{"formula": "Ga dangling bond with two As and one O back-bond near the Al2O3/Ga-terminated GaAs(001) interface", "case": "0.5 Å into the GaAs from interface 2, the lower cation-terminated (001) face of GaAs against Al2O3, total charge 0, reaction: among the atoms of Ga• + HCl, a step that breaks Ga-As, O-Al, O-Al and O-H and forms Ga-H, Al-O and O-Al", "xc": "RPBE", "remark": "one path at one site in one model; an end point may not be fully relaxed; may include a change elsewhere in the stack; the path dips below its end; not checked against measurements", "energy of the final state relative to the neutral dangling bond alone and HCl in the gas [eV]": 1.09}
{"formula": "a Ga dangling bond (backed by two As and one O) near the interface of Al2O3 on cation-terminated In0.5Ga0.5As(001)", "case": "0.5 Å into the In0.5Ga0.5As from interface 2, the lower cation-terminated (001) face of In0.5Ga0.5As against Al2O3, total charge 0, reaction: Ga• + HCl → Ga-Cl + H", "xc": "r²SCAN", "remark": "one path at one site in one model; the dangling bond's spin starts on another atom; the released atom ends up bonded, not free; the products have a lower arrangement; not checked against measurements", "energy of the final state relative to the neutral dangling bond alone and HCl in the gas [eV]": -1.05}
{"formula": "silicon dangling bond with two N neighbors and one O neighbor, near the interface between Si(001) and Si2N2O", "case": "3.5 Å into the amorphous Si2N2O from interface 1, total charge 0, reaction: Si• + HCl → Si-Cl + H", "xc": "r2SCAN+rVV10", "remark": "one path at one site in one model; an end point may not be fully relaxed; the products have a lower arrangement; not checked against measurements", "energy of the final state relative to the neutral dangling bond alone and HCl in the gas [eV]": 0.77}
{"formula": "Si dangling bond with one Ge, one O and one Si neighbour near the interface of HfO2/SiO2 on (001)-oriented Si0.75Ge0.25 strained to Si", "case": "0.6 Å into the Si0.75Ge0.25 from interface 1, the upper (001) face of Si0.75Ge0.25 against SiO2, total charge 0, reaction: Si• + HCl → Si-Cl + H", "xc": "HISS", "remark": "one path at one site in one model; the released atom ends up bonded, not free; an end point may not be fully relaxed; the products have a lower arrangement; not checked against measurements", "energy of the final state relative to the neutral dangling bond alone and HCl in the gas [eV]": 0.12}